DFT results

Within DFT-LDA, MgMn$_{2}$Se$_{3}$ [Cmcm] (+3% biaxial strain parallel to (001)) is found to have a maximum local spin moment of 4.088 μB.
Bi$_{2}$S$_{2}$ICl [Pmn2$_{1}$] was studied in GW (G₀W₀@PBE), where its calculated lowest direct bandgap equals 2.725 eV.